the (0 1 0) C54 TiGe2 surface (10.7 Å thick layer) was studied in DFT-r2SCAN, where its E_surf equals 1.33 J/m2.